According to HSE06+MBD-FI, Hf₃Se₂ (I4/mmm, no. 139) (scheme: MBD-FI, parts: layers) has a HSE06+MBD-FI exfoliation energy of 39.1 meV Å⁻².
According to HSEsol, CuPt-ordered InGaAs2 (R3m) (remark: without LO-TO splitting) has a highest optical phonon frequency at Γ of 258 cm-1.
At the r2SCAN meta-GGA level, SnNiSc (Pnma, no. 62) shows a ħω_p (r²SCAN) of 3.62 eV, a line resistivity at 8 nm linewidth and 300 K (square cross-section, r2SCAN) of 37.5 μΩ-cm, a r2SCAN electron-phonon resistivity at 77 K in the Ziman approximation of 5.71 μΩ-cm, a Drude relaxation time at 300 K (r2SCAN) of 11.7 fs, a temperature coefficient of resistivity (TCR) due to electron-phonon scattering at 300 K, calculated with r2SCAN of 0.355 % per K and a resistivity anisotropy ρ_max/ρ_min (r2SCAN) of 1.79.
At the r2SCAN+rVV10 level, Rb₄As₃ (Cmcm, no. 63) shows a largest atom-resolved magnetic moment of 0.12 μB, a μ0M of 0.00 T and a ferromagnetic stabilization energy relative to the lowest competing magnetic order of -13 meV per magnetic atom.
At the HSE06 hybrid DFT level, Sc₂SiTe (I4₁/amd, no. 141) shows a mean atomic volume of 23.0 Å3/atom.
According to r2SCAN meta-GGA, the (112) surface of La3Mg7Tl4 (C2/m) has a work function φ of 3.62 eV.
At the r2SCAN+rVV10 level, the (100) surface of MgHg3Se4 (P-43m) shows an E_vac − E_VBM of 5.82 eV.
At the Boltzmann equation in r2SCAN, with Mg's mass set to 112.4 level, Mg₄Te₃Se (P-4m2, no. 115) (temperature: 300, mass of: Mg, mass: 112.4) shows a Tr(κph)/3 at T = 300 K from the phonon Boltzmann equation at the r2SCAN level, with one atomic species assigned a different mass of 6.84 W m⁻¹ K⁻¹, a r2SCAN Boltzmann-transport lattice thermal conductivity κl along the best-conducting direction at 300 K after mass substitution on one element of 7.18 W m⁻¹ K⁻¹, a lattice thermal conductivity along the least conductive direction at 300 K (BTE, r2SCAN, one element's atomic mass modified) of 6.16 W m⁻¹ K⁻¹, a ratio of maximum to minimum directional lattice thermal conductivity at 300 K from the Boltzmann transport equation with r2SCAN and an altered atomic mass for one element of 1.16, an isotopically pure average lattice thermal conductivity at 300 K (r2SCAN, BTE, one element's mass changed) of 7.10 W m⁻¹ K⁻¹ and a mean phonon Γ/ω at 300 K (r2SCAN BTE, atomic mass of one species altered) of 1.16 %.
At the r2SCAN with the gap of HSE06, with independent particles level, Zn₂GeO₄ (R-3, no. 148) shows an imaginary refractive index k of the film at 532 nm of 0.00 and a Re(ñ) of the film at 532 nm of 1.78.
At the r2SCAN meta-GGA level, In₄Nb₂C₅ (R-3m, no. 166) shows a bulk modulus B0 of 124 GPa.
At the r2SCANh level, Bi₄GeSe₇ (P-3m1, no. 164) shows an E_form of -0.37 eV per atom.
At the GGA-PBEsol level, Pd₄Co₃ (R-3m, no. 166) (remark: the magnetic order is undecided) shows a net magnetization of 0.89 Bohr magnetons per atom.
At the HSE06 hybrid DFT level, AlHg₂CuTe₄ (I-4, no. 82) shows a calculated bandgap energy of 0.96 eV.
At the r2SCAN meta-GGA level, Hg₂MgTe₃ (Cc, no. 9) shows an EPC constant λ at a p-type doping level of 0.1 holes/atom (r2SCAN) of 0.34, a r2SCAN logarithmically averaged phonon energy ħω_log at a doping of 0.1 holes per atom of 4.9 meV, a r2SCAN superconducting transition temperature from anisotropic theory with 0.1 holes per atom of 0.0 K and a r2SCAN-calculated critical temperature for superconductivity at a hole doping level of 0.1 per atom of 0.0 K.
At the HSE06 hybrid DFT level, Ag₂SrGeTe₄ (I222, no. 23) shows a calculated bandgap energy of 0.00 eV.
According to phonons at Γ and the response to a field (r2SCAN+rVV10), Mg₄TeSe₃ (Pmn2₁, no. 31) (temperature: 900, bands: hse06, carriers: electrons, doping: 19) has a static dielectric constant εs (AMSET input) of 6.9 and an effective polar-mode energy Epo of 41 meV.